Simulation summary

Formula & Space group & Case & Method & Remark & E$_{surf}$ [J/m2] \\
\hline
CsIBr$_2$(10$\bar{1}$0) & R$\bar{3}$m & 3.7 Å thin film & HSE06 & doubtful: a label or description may not fit the structure that was computed & 0.05 \\